* the gas-phase ion-pair formation e⁻ + CoFCl → CoF⁺ + Cl⁻ + e⁻: r2SCAN-D4//ωB97X-D3(BJ) (remark: not checked against measurements) thermochemical threshold at 0 K 9.55 eV
* gas-phase dissociative electron attachment e⁻ + PO(OMe)2 → PO(OMe) + OCH3⁻: B2GP-PLYP-D3(BJ)//ωB97X-D3(BJ) (remark: not checked against measurements) thermochemical threshold at 0 K 0.37 eV
* gas-phase electron-impact dissociative ionization GaH3(C2H4) + e⁻ → GaH3⁺ (weakly bound complex) + C2H4 + 2e⁻: r2SCAN-D4//ωB97X-D3(BJ) (remark: not checked against measurements) thermochemical threshold at 0 K 10.57 eV
* gas-phase dissociative electron attachment e⁻ + SiEt(OMe) → Si(OMe) + C2H5⁻: r2SCAN-D4//ωB97X-D3(BJ) (remark: not checked against measurements) thermochemical threshold at 0 K 3.13 eV
* the gas-phase dissociative ionization e⁻ + ZrF(OH)3 → ZrF(OH)2 + OH⁺ + 2 e⁻: PBE0-D3(BJ)//ωB97X-D3(BJ) (remark: not checked against measurements) thermochemical threshold at 0 K 18.23 eV
* reaction GeHFCl2(g) + e⁻ → GeHFCl⁺(g) + Cl(g) + 2e⁻: r2SCAN-D4//ωB97X-D3(BJ) (remark: not checked against measurements) thermochemical threshold at 0 K 12.60 eV
* gas-phase dissociative electron attachment e⁻ + SiH(NMe2) → SiH⁻ + NMe2: ωB97M-V//ωB97X-D3(BJ) (remark: not checked against measurements) thermochemical threshold at 0 K 2.97 eV
* the gas-phase ion-pair formation e⁻ + Mo(CO)5(OH2) → Mo(CO)4(OH2)⁻ + CO⁺ + e⁻: PBE0-D3(BJ)//ωB97X-D3(BJ) (remark: not checked against measurements) thermochemical threshold at 0 K 14.29 eV
* gas-phase dissociative electron attachment e⁻ + MoO2Cl2(SMe2) → MoO2Cl(SMe2)⁻ + Cl: r2SCAN-D4//ωB97X-D3(BJ) (remark: not checked against measurements) thermochemical threshold at 0 K 2.03 eV
* dissociative attachment process e + BiCl2 → Cl⁻ + BiCl in the gas phase: B2GP-PLYP-D3(BJ)//ωB97X-D3(BJ) (remark: not checked against measurements) thermochemical threshold at 0 K -0.80 eV
* gas-phase ion-pair formation e⁻ + Rh(PMe3) → Rh⁻ + PMe3⁺ + e⁻: B2GP-PLYP-D3(BJ)//ωB97X-D3(BJ) (remark: not checked against measurements; an atom's spin-orbit lowering may be too small) thermochemical threshold at 0 K 9.14 eV
* the gas-phase dissociative ionization e⁻ + CCl2Br → CClBr⁺ + Cl + 2 e⁻: CCSD(T)//ωB97X-D3(BJ) (remark: not checked against measurements) thermochemical threshold at 0 K 11.83 eV
* gas-phase dissociative ionization e⁻ + GeMeBr → GeMe⁺ + Br + 2 e⁻: CCSD(T)//ωB97X-D3(BJ) (remark: not checked against measurements) thermochemical threshold at 0 K 10.54 eV
* the gas-phase dissociative ionization e⁻ + GaMe2Cl → GaMeCl⁺ + CH3 + 2 e⁻: r2SCAN-D4//ωB97X-D3(BJ) (remark: not checked against measurements) thermochemical threshold at 0 K 10.03 eV
* the gas-phase dissociative electron attachment e⁻ + BH(NMe3) → BH⁻ + NMe3: PBE0-D3(BJ)//ωB97X-D3(BJ) (remark: not checked against measurements; a ground state's spin is unsure) thermochemical threshold at 0 K 0.82 eV
* the gas-phase dissociative electron attachment e⁻ + AlH2Br → AlH2⁻ + Br: r2SCAN-D4//ωB97X-D3(BJ) (remark: not checked against measurements) thermochemical threshold at 0 K 3.45 eV